Crystal & Symmetry & Case & Functional & Calculated energy band gap [eV] \\
\hline
CuPt$_7$ & Fm-3m & (001) in-plane biaxial strain of +2% & HSE06 hybrid DFT & 0.00 \\